Calculated properties

r2SCAN ΔSCF on r2SCAN+rVV10 geometries gives a surface Ge atom (bonded to H and 2 Ge, and to C of the adsorbate; 1.5 Å below the adsorbate-free surface's top heavy atom) beside reacted hexafluorobutadiene (inserted into a surface Ge-Si bond) on OH/H-terminated Si0.5Ge0.5(100) (OH on Si and H on Ge of each dimer, alternating sides along the row) (coverage 0.82 × 10¹⁴ cm⁻²) (remark: its lab check passed, but had no case like this; one random arrangement of the alloy; a 3p hole stands in for the 3d one; other products may be lower) a Ge 3d5/2 core ionization energy (relative to the vacuum level of the surface with no adsorbate, calibrated using one experimental peak) of 33.95 eV, a Ge 3d5/2 BE shift from the substrate signal of 0.63 eV, an initial-state Ge 3d5/2 chemical shift referenced to the substrate signal of 0.32 eV and a final-state contribution to the Ge 3d5/2 core-level shift relative to the substrate peak of 0.31 eV.